Simulation summary

We ran r²SCAN ΔSCF on HSE06 geometries on the mean line of the regular Ga atoms inside the amorphous InGaZnO4 in a stack of a-Al₂O₃ on a-InGaZnO₄ (remark: one small model of the interface) and found that its Ga 2p binding energy relative to gas-phase GaCl₃ (solid referenced to the valence band maximum of amorphous InGaZnO₄, gas to the vacuum level) is -10.37 eV.
We ran r²SCAN ΔSCF on HSE06 geometries on the mean line of the regular Ga atoms inside the In0.5Ga0.5As in a stack of cation-terminated In₀.₅Ga₀.₅As(001)/Al₂O₃ heterostructure (remark: one small model of the interface; the alloy is an ordered stand-in) and found that its Ga 2p binding energy relative to gas-phase GaCl₃ (solid referenced to the In₀.₅Ga₀.₅As valence band maximum, gas to the vacuum level) is -9.33 eV.
We ran HSE06 ΔSCF on the mean line of the regular Ga atoms inside the GaN in a stack of (1-100) GaN capped with Si₃N₄ (remark: one small model of the interface) and found that its Ga 2p binding energy relative to gas-phase GaCl₃ (solid referenced to the GaN valence band maximum, gas to the vacuum level) is -11.15 eV.
When the mean line of the regular Ga atoms inside the GaN in a stack of Al2SiO5 on GaN(0001) is calculated with PBEsol ΔSCF on HSE06 geometries (remark: one small model of the interface), the Ga 2p binding energy relative to gas-phase GaCl₃ (solid referenced to the GaN valence band maximum, gas to the vacuum level) is -10.21 eV.
When the mean line of the regular Ga atoms inside the amorphous InGaZnO4 in a stack of a-SiO₂/a-InGaZnO₄ stack (model 2) is calculated with r²SCAN ΔSCF on HSE06 geometries (remark: one small model of the interface), the Ga 2p binding energy relative to gas-phase GaCl₃ (solid referenced to the valence band maximum of amorphous InGaZnO₄, gas to the vacuum level) is -10.40 eV.